Computed values

| formula | space group | functional | result |
|---|---|---|---|
| CaLiSeCl | R3m | HSE06+BSE | binding energy of the lowest direct exciton 0.843 eV; energy of the lowest bright exciton 3.343 eV; refractive index at 589 nm with excitons 2.012 |
| Mg5S2SeTe2 | R3m | PBEsol | lowest optical phonon at the zone centre (negative if imaginary) 25.29 cm⁻¹ |
| Hf3TaCN3 | P4/mmm | HISS | density of states within about 0.2 eV of the Fermi level 0.263 states/eV per atom |
| CsRbV2N4 | F-43m | r²SCAN | volume 18 Å³/atom |